| Formula | Symmetry | Case | Theory | Quadrupole coupling eQVzz/h of ²⁷Al [MHz] | Field-gradient asymmetry η | Net spin on the atom (in its Voronoi cell) [electrons] | Net s spin on the atom (in its PAW sphere) [electrons] | Net p spin on the atom (in its PAW sphere) [electrons] | Net d spin on the atom (in its PAW sphere) [electrons] |
|---|---|---|---|---|---|---|---|---|---|
| 2H-AlN | - | complex formed by Mg substituting for Al and a vacant Al site, charge -1, spin 3/2, about Cs symmetry, nucleus: Al with 4 N at 1.83 to 1.90 Å, 1.83 Å from the atom with the most spin, mean of 2 alike | HSE06 | -4.35 | 0.08 | 0.004 | -0.003 | -0.004 | 0.006 |
| alpha-Al₂O₃ | R3̄c, #167 | Bi substituting for Al, charge -1, spin 1/2, about C3 symmetry, nucleus: Al with 6 O at 1.91 to 1.93 Å, 3.12 Å from the atom with the most spin | HSE06 | 1.87 | 0.00 | 0.000 | -0.001 | -0.001 | -0.001 |